Na2SrPbCl6 (space group R3), neutral Na_Sr, 40-atom simulation cell, with respect to the elemental phases
functional: HSE06 hybrid DFT
remark: doubtful: it includes the strain energy of another functional's geometry
ΔEf: 5.1 eV

La6RhSn2 (space group P31m), neutral V_La (12-fold site), 27-atom simulation cell, with respect to the elemental phases
functional: DFT (PBEsol)
ΔEf: 1.6 eV

lithium metasilicate (space group Cmc2_1), neutral V_O (4-fold site), 36-atom simulation cell, with respect to the elemental phases
functional: DFT-LDA
remark: doubtful: it includes the strain energy of another functional's geometry
ΔEf: 6.3 eV

Sc2In2GaN5 (space group R-3m), neutral In_Sc, 30-atom simulation cell, with respect to the elemental phases
functional: PET-OMAD-S (machine-learned potential)
ΔEf: 4.7 eV